[r2SCAN] Mg4In10Ga (I4/m): Ga NQCC (absolute value) = 0.722 MHz, frequency of the uppermost Ga NQR line = 0.361 MHz
[r²SCAN+U] AcFeO3 (Pm-3m): shortest Fe–O distance = 1.99 angstrom, shortest Ac–O distance = 2.81 angstrom